{"compound": "SiH2Cl on Si-terminated tetragonal MoSi2(112) with 2.4 (CH3)3CN nm⁻² preadsorbed", "system": "A = 1.65 nm²", "method": "rev-vdW-DF2", "shortest silicon-silicon bond from adsorbate to surface [Å]": 2.39, "d_Si–H of the adsorbed species [Å]": 1.49, "d_Si–Cl of the adsorbed species [Å]": 2.13}
{"compound": "magnesium oxide (MgO)", "system": "vanadium substituting for Mg, charge +2, spin 1/2, about D4h symmetry, nucleus: O with 1 V at 1.90 Å and 5 Mg at 2.16 to 2.37 Å, 1.9 Å from the atom with the most spin, mean of 2 alike", "method": "HSE", "p-orbital spin population in the atom's PAW sphere [electrons]": -0.024}
{"compound": "Cu(111) surface, no adsorbates or surface termination groups", "system": "reaction CoCp(CO)2 → Co(C5H5)(CO)* + CO* (dissociative adsorption), surface supercell of 0.88 nm²", "method": "transition-state theory on r2SCAN+rVV10", "remark": "this method missed its lab check on barriers; a structure isn't fully relaxed", "log k (base 10, s⁻¹) referenced to the adsorbed state, T = 100 °C": 9.4, "log k (base 10, s⁻¹) referenced to the adsorbed state, T = 200 °C": 10.2, "log k (base 10, s⁻¹) referenced to the adsorbed state, T = 300 °C": 10.6, "log k (base 10, s⁻¹) referenced to the adsorbed state, T = 400 °C": 11.0}
{"compound": "tantalum nitride (Ta2N)", "space_group": "P-31m, trigonal", "system": "Hf dissolved, Δμ_i ≤ 0 and vacancy E_f ≥ 0 as the only bounds on the rich limits, no limits from other compounds", "method": "RPBE on r2SCAN geometries", "remark": "the same calculation in r2SCAN missed its lab check", "activation energy for Ta-vacancy-mediated diffusion at equilibrium under Ta-rich conditions, referenced to the most stable site [eV]": 5.70, "activation energy for Ta-vacancy-mediated diffusion at equilibrium under N-rich conditions, referenced to the most stable site [eV]": 4.53}
{"compound": "fluorinated (001) surface of monoclinic HfO2 with a bridging F coverage of 7.6 nm⁻²", "system": "surface O atom (bonded to H and 2 Hf; 0.2 Å below the adsorbate-free surface's top heavy atom) beside reacted HCl (split into Cl (on Hf) and H (on O)), adsorbate coverage of 0.95 per nm²", "method": "HSE06 ΔSCF on r2SCAN+rVV10 geometries", "remark": "its lab check passed, but had no case like this; one of several forms of this termination; the surface is metastable, as it has a lower form; other products may be lower", "binding energy E_b of the oxygen 1s level with respect to the vacuum level of the surface without adsorbates (calibrated to one measured line) [eV]": 537.97, "O 1s binding energy shift relative to the substrate peak [eV]": 1.49}
{"compound": "SiO2(101) (α-cristobalite, 4.9 single silanols/nm²)", "system": "band of the antisymmetric N-C stretch of CH3 bonded to N (3 modes per cell) at the reacting site after the step Zn-O-H* + Hf(NMe2)4 → Zn-O-Hf(NMe2)3* + HNMe2 (earlier: ZnMe2 binds at O-H and loses Me as CH4, then H2O replaces the grafted group's Me with OH, releasing CH4), simulation cell of 1.6 nm²", "method": "r2SCAN+rVV10", "remark": "such values missed their lab check in r2SCAN+rVV10; the product may have lower forms", "intensity-weighted ⟨ν̃_harm⟩ [1/cm]": 1168}
{"compound": "O interstitial near where Al2SiO5 meets the (0001) face of GaN", "system": "3.1 Å into the amorphous Al2SiO5 from interface 2, the N face, (000-1), of GaN against Al2SiO5, bonded to 1 Al + 1 O at charge +1, bonded to 1 Al + 1 Si at charge -2", "method": "HSE", "remark": "one site in one model", "net spin moment of the cell at charge 0 [μB]": 0.00, "closest-neighbor bond length of the O atom, to another O, charge state 0 [Å]": 1.423, "IAO partial charge on O (charge state 0) [e]": -0.42}
{"compound": "hydroxyl-terminated bixbyite Y2O3(111) with 3.1 bridging OH groups per square nanometer", "system": "surface Y atom (bonded to 5 O, and to O of the adsorbate; 1.2 Å below the adsorbate-free surface's top heavy atom) beside the adsorbed product of the step OH* + CF3COOH → O2CCF3* + H2O, adsorbate coverage of 0.52 per nm²", "method": "r2SCAN ΔSCF on r2SCAN+rVV10 geometries", "remark": "its lab check passed, but had no case like this; the product may have lower forms; less sure for a transition metal in a compound", "Y 3d5/2 binding energy shift relative to the substrate peak [eV]": 0.66, "initial-state contribution to the substrate-referenced yttrium 3d5/2 binding-energy shift [eV]": 0.57, "final-state component of the Y 3d5/2 CLS (referenced to the substrate line) [eV]": 0.09}
{"compound": "HCOOH* dissociation to HCOO* and H* on the Ir(111) surface at a Cp precoverage of 1.9 nm⁻²", "system": "A = 1.61 nm²", "method": "RPBE//rev-vdW-DF2", "remark": "the layer has a lower arrangement that the search missed; the reactant is unbound in this method, so this means little", "activation energy from the adsorbed reactant [eV]": 0.15}
{"compound": "Si(OH)3-OSi(CH3)3 (cluster model of a silylated oxide or low-k film) undergoing Si-O bond cleavage by H3PO4 in water", "system": "1 M etchant, 3 more waters treated explicitly, associative channel", "method": "PBE0-D3(BJ)/SMD//B3LYP-D4", "remark": "this method missed its lab check", "Gibbs free energy of activation ΔG‡ at 25 °C for the greatest climb from the reactants or any previously reached minimum [kJ mol⁻¹]": 73.3, "common logarithm of the transition-state theory (TST) rate per bond per second in 1 molar etchant at 25 °C": -0.1}
{"compound": "hydroxylated hexagonal La2O3(0001), with 10.0 OH per nm²", "system": "F atom (bonded to Mo; accepting an H bond from O; one of 4 alike) of intact adsorbed MoF6, coverage 0.83 per nm²", "method": "PBEsol ΔSCF on r2SCAN+rVV10 geometries", "remark": "its lab check passed, but had no case like this; one of several forms of this termination; the surface is metastable, as it has a lower form; a bond of the surface opens; a little less sure, as it converged slowly", "binding energy E_b of the fluorine 1s level with respect to the vacuum level of the surface without adsorbates (calibrated to one measured line) [eV]": 688.56}
{"compound": "O diffusion along the Ir(111)/Ti-terminated TiN(111) coincidence interface", "system": "coincidence-site match of 16:13 surface cells, θ = 13.9°, TiN strain 0.8%, 0.8%", "method": "GGA-PBEsol", "remark": "the same calculation in r2SCAN missed its lab check; an idealized interface", "diffusion barrier of interstitial O along [-101] [eV]": 1.47, "diffusion barrier of interstitial O along [1-21] [eV]": 1.47}
{"compound": "atomic Si adsorbed on Si-terminated Mo3Si(110) precovered with 11.8 O per nm²", "system": "1.35 nm² cell", "method": "optB88-vdW//rev-vdW-DF2", "remark": "the same calculation in rev-vdW-DF2 missed its lab check on clean surfaces; the surface itself rearranges; the layer rearranges into a higher form than its reference, and a lower one may exist; the layer has a lower arrangement that the search missed", "ΔE_form (ref. SiH4(g) and H2(g)) [eV]": 0.19, "change in adsorbate binding energy from the clean surface (positive = weakened, negative = strengthened) [eV]": 0.58}
{"compound": "activated complex in the gas-phase protolytic reaction between SiH2FN(CH3)2 and HF that yields SiHF2N(CH3)2 and H2", "system": "on the singlet potential energy surface", "method": "ωB97X-D3(BJ)", "magnitude of the imaginary wavenumber [1/cm]": 958, "Si–H distance for the extra bond between the two reactants [Å]": 1.79, "Mayer bond order for the additional inter-reactant Si-H bond": 0.19, "sum of Hirshfeld atomic charges Σq over the fragment from reactant 1 [e]": 0.08}
{"compound": "amorphous indium gallium zinc oxide with an atomic ratio of In:Ga:Zn = 1:3:6", "system": "Zn atom (bonded to 5 O; 3.71 Å from the defect) at interstitial H (charge -1; as H on metal; nearest metals In at 1.8 Å, Zn at 1.9 Å, Zn at 2.5 Å, Zn at 3.0 Å and Zn at 3.0 Å)", "method": "r²SCAN", "remark": "such values missed their lab check; a learned potential made the glass; usually not the lowest form at this charge", "⁶⁷Zn NMR quadrupolar coupling parameter C_Q [MHz]": 9.5, "quadrupole asymmetry parameter η": 0.84}
{"compound": "gas-phase ion-pair formation e⁻ + CoH(iPr-amd) → Co(iPr-amd)⁺ + H⁻ + e⁻", "system": "iPr-amd: N,N'-diisopropylacetamidinato", "method": "ωB97M-V//ωB97X-D3(BJ)", "remark": "not checked against measurements", "0 K thermochemical limit for the reaction [eV]": 8.18}